First-principles data

| Formula | Space group | System | Method | Volume [Å³ per atom] |
|---|---|---|---|---|
| SiGe₂C | No. 115 | +1.5% uniaxial deformation along [100] | optB88-vdW | 17 |
| Zr₃Nb₃C₂N₄ | No. 99 | (001) biaxial strain, ε = +3% | GGA-PBE | 12 |
| Cu₃S₂Se | No. 187 | - | GGA-PBE | 18 |
| LiPbP (lithium lead phosphide) | No. 131 | - | r²SCAN | 26 |